First-principles data

formula, symmetry, case, theory, tensile surface stress averaged over directions [N/m]
Er2Mg2Ru, I4/mmm, "(103) face, terminated by half a plane of Ru over Er", r2SCAN meta-GGA, 0.3
HoIr2Si2, I4/mmm, "(103) surface, ending in Ir over Si", r2SCAN meta-GGA, 0.1
delafossite CuTaN2, R-3m, "(01-15) face, terminated by half a plane of Cu over TaN2", r2SCAN meta-GGA, 0.9
C30H26Cu3N4O10, P-1, "(01-1) face, terminated by H (out of CH) over H (out of CH2), half a plane of H, C, C (out of CH) and 2 H", r2SCAN+rVV10, 0.1
YZr2N3, I4/mmm, "(110) face, terminated by YZr2N3 over YZr2N3", r2SCAN meta-GGA, 3.0
PdAuBi2, P-3m1, "(0001) face, terminated by half a plane of Au over Bi", r2SCAN meta-GGA, 1.3
In2IrO6, P42/mnm, "(110) face, terminated by O over 2 O", r2SCAN meta-GGA, 2.0
BaMg2Sb2, I4/mmm, "(101) surface, ending in half a plane of Ba over Mg", r2SCAN+rVV10, -0.2
SrRuO3, R-3c, "(10-11) face, terminated by half a plane of Ru over O", r2SCAN meta-GGA, -2.3
Zr3PbO, Cmcm, "(130) face, terminated by Pb over 3 Zr", r2SCAN meta-GGA, 2.5
Ca2Fe9O13, C2/m, "(001) face, terminated by half a plane of O over Fe", r2SCAN meta-GGA, 1.2
Cu2ZnSnTe2Se2, C2, "(100) face, terminated by half a plane of Cu over TeSe", r2SCAN+rVV10, 0.2
Y11In6Ge4, I4/mmm, "(001) surface, ending in half a plane of Ge over 4 Y", r2SCAN meta-GGA, 0.5
LaAu2GaSn, P4/nmm, "(001) face, terminated by half a plane of Au over Sn", r2SCAN meta-GGA, 0.8
NiRh3Ga2, P-3m1, "(10-10) face, terminated by half a plane of NiRh over RhGa", r2SCAN meta-GGA, 1.9
BaTe, Pm-3m, "(100) face, terminated by half a plane of Te over Ba", r2SCAN+rVV10, -0.4
samsonite (Ag4MnSb2S6), -, "(001) face, terminated by S over Sb", r2SCAN meta-GGA, 0.1
MgPtNbO6, P42nm, "(110) face, terminated by 3 O over Mg2Pt2Nb2O6", r2SCAN meta-GGA, 1.5
BaPtGe, P213, "(110) face, terminated by Ba over BaPtGe", r2SCAN meta-GGA, 0.3
NbCrGe, P-62m, "(10-10) face, terminated by Nb over Ge", r2SCAN meta-GGA, 2.1
Pd7Se2, P21/c, "(10-4) face, terminated by Se over 2 Pd", r2SCAN meta-GGA, 2.4
BaMg4Zn, Pmma, "(100) face, terminated by half a plane of Mg over Mg and BaMgZn", r2SCAN meta-GGA, 0.1
BaAuSbTe3, P21/m, "(001) face, terminated by Te over Sb, Te and Ba", r2SCAN+rVV10, 0.8
Mg6GaGe2, Immm, "(001) face, terminated by Mg2Ge over Mg2Ga", r2SCAN meta-GGA, 0.2
La6BiO12, R-3, "(14-50) surface, ending in 2 O over La6BiO8", r2SCAN meta-GGA, 0.6
TiMoN2, P4/mmm, "(100) face, terminated by half a plane of MoN over TiN", r2SCAN meta-GGA, 3.9
TbAsSe, Pnma, "(100) surface, ending in Se over Tb", r2SCAN meta-GGA, 2.5
Co2Al9, P21/c, "(010) face, terminated by Al over Al", r2SCAN meta-GGA, 0.8
Ba2Mg12Sn7, P-3, "(11-20) face, terminated by half a plane of Ba2Sn over Mg", r2SCAN meta-GGA, 0.5
V2AlC MAX phase, P63/mmc, "(10-11) face, terminated by half a plane of C over Al", r2SCAN meta-GGA, 1.3
MnGaSn, I4/mmm, "(101) surface, ending in half a plane of Ga over half a plane of Mn, half a plane of Ga and Sn", r2SCAN meta-GGA, 0.6
TbRhIn5, P4/mmm, "(100) surface, ending in half a plane of In over TbRhIn2", r2SCAN meta-GGA, 1.7